Calculated properties

* fluorinated anatase TiO2(001), with 4.7 terminal F per nm², etch step HBr(g) → Br (on 1 Ti) + H (on 1 O) (HBr splitting its H-Br bond, starting over Ti and O), 1.28 nm^2 surface supercell: r2SCAN+rVV10 (remark: the saddle covers only a later part of the step) Br-H distance at the transition state (a bond that the reaction breaks) 1.50 Å, lower bound on the transition state's imaginary frequency 276 cm-1